formula, case, functional, remark, result
hydroxylated w-ZnO(0001) with 5.6 bridging OH nm⁻², "reaction [C6H6N]* + MoCl5 → Cl* + [C6H6N]MoCl4 at a full inhibitor layer of aniline (bound by aniline + OH* → C6H6N* + H2O; 4.9 per nm²), less one molecule per cell,, 1.44 nm² surface unit cell, gas-phase pressure of 10 Pa", transition-state theory on optB88-vdW//r2SCAN+rVV10, "not checked against measurements; from a constrained structure, not a true saddle; the polar slab has an unscreened field; the reference layer relaxed to a lower form; with estimated vibrations", log10 of the reaction probability per collision (400 °C) -10.2
bare TiN(100), "reaction RuCpEt(CO)2 → Ru(C5H5)Et(CO)* + CO* (RuCpEt(CO)2 = dicarbonyl(cyclopentadienyl)(ethyl)ruthenium) at a full inhibitor layer of acetic acid (bound by AcOH → C2H3O2* + ½ H2; 5.6 per nm²), 1.78 nm² cell", optB88-vdW//r2SCAN+rVV10, "not checked against measurements; a product has no bond to the surface, and might desorb; its electronic state is in doubt", reaction energy (from the separated reactants to the adsorbed products) 1.52 eV
"disordered RuO2 layer on Ru(0001), with 3.8 OH per nm² (a model of ruthenium's native oxide)", "reaction HfCp2Cl2 → Hf(C5H5)2Cl* + Cl* (HfCp2Cl2 = dichlorobis(cyclopentadienyl)hafnium), 1.57 nm² cell, gas at 10 Pa", transition-state theory on r2SCAN+rVV10, "this method missed its lab check on sticking probabilities; includes a rearrangement of the surface; no saddle was found; one patch of a glass that a learned potential made; the product can fall back, so it assumes a further step that takes 1 s", "log10 of the net rate per site in s⁻¹, ignoring competing reactions (150 °C) 3.4; log10 of the net rate per site in s⁻¹, ignoring competing reactions (250 °C) 0.0; log10 of the net rate per site in s⁻¹, ignoring competing reactions (350 °C) -2.4; log10 of the net rate per site in s⁻¹, ignoring competing reactions (450 °C) -4.0"
bare Ru(0001), "reaction Ru(acac)2(CO)2 → Ru(acac)2(CO)* + CO* (Ru(acac)2(CO)2 = bis(acetylacetonato)dicarbonylruthenium) at a full inhibitor layer of bis(dimethylamino)dimethylsilane (bound by SiMe2(NMe2)2 → SiC6H17N2* + ½ H2; 1.9 per nm²), less one molecule per cell,, 1.57 nm² cell, gas at 10 Pa", transition-state theory on rev-vdW-DF2//r2SCAN+rVV10, not checked against measurements; with estimated vibrations, "Arrhenius activation energy of the reaction from the adsorbed state (250 °C) 0.15 eV; log10 of the rate constant of the reaction from the adsorbed state in s⁻¹ (250 °C) 11.6; log10 of the reverse rate constant in s⁻¹ (250 °C) 6.7; log10 of the forward rate per site in s⁻¹, ignoring the reverse reaction (250 °C) 4.1"
H/Si(110) (1 H on each first-layer Si), "reaction Si-H* + MoO2Cl2 → Si-Cl* + MoHO2Cl, 1.25 nm² surface unit cell, gas-phase pressure of 10 Pa", transition-state theory on optB88-vdW//r2SCAN+rVV10, r2SCAN+rVV10 missed its lab check on sticking probabilities, Arrhenius activation energy of the reaction from the adsorbed state (250 °C) 1.29 eV; log10 of the rate constant of the reaction from the adsorbed state in s⁻¹ (250 °C) -0.5; log10 of the reverse rate constant in s⁻¹ (250 °C) 3.9; log10 of the reaction probability per collision (250 °C) -13.5
amorphous Al2O3 with 7.2 OH per nm², "reaction GaCl3 → GaCl2* + Cl* at a full inhibitor layer of aniline (bound by aniline + OH* → C6H6N* + H2O; 4.5 per nm²), 1.11 nm² cell, gas at 10 Pa", transition-state theory on r2SCAN+rVV10, "not checked against measurements; in the adsorbed product the ligand only bridges to the surface; one patch of a glass that a learned potential made; the product can fall back, so it assumes a further step that takes 1 s; the slab has a lower form; with estimated vibrations", "log10 of the net rate per site in s⁻¹, ignoring competing reactions (150 °C) -14.6; log10 of the net rate per site in s⁻¹, ignoring competing reactions (250 °C) -14.4; log10 of the net rate per site in s⁻¹, ignoring competing reactions (350 °C) -14.3"
bare tungsten(110), "reaction Ta(NtBu)(NMe2)3 → C10H26N4Ta* + H* (by C-H scission; Ta(NtBu)(NMe2)3 = (tert-butylimido)tris(dimethylamido)tantalum) at a full inhibitor layer of aniline (bound by aniline → C6H6N* + ½ H2; 2.7 per nm²), less one molecule per cell,, slab cell with a surface area of 1.48 nm²", r2SCAN+rVV10, not checked against measurements, "transition-state energy (relative to the separated reactants) -0.49 eV; shift of the transition-state energy by the inhibitor (inhibited less uninhibited surface, each at its best site) 3.54 eV; reaction energy (from the separated reactants to the adsorbed products) -1.58 eV"
"amorphous WO3 with 4.1 OH per nm² (a model of tungsten's native oxide), carrying the product of O-H* + Mo(NMe2)4 → O-Mo(NMe2)3* + HNMe2", "reaction Mo(NMe2)3* + H2 → MoH(NMe2)2* + HNMe2, slab cell with a surface area of 1.46 nm²", r2SCAN+rVV10, one patch of a glass that a learned potential made; the precursor's own reaction is doubtful, H-N distance at the transition state (a bond that the reaction forms) 1.38 Å; Mo-H distance at the transition state (a bond that the reaction forms) 1.91 Å; H-H distance at the transition state (a bond that the reaction breaks) 1.01 Å; Mo-N distance at the transition state (a bond that the reaction breaks) 2.06 Å; lower bound on the transition state's imaginary frequency 1240 cm-1; zero-point correction to the transition-state energy (relative to the separated reactants) 0.12 eV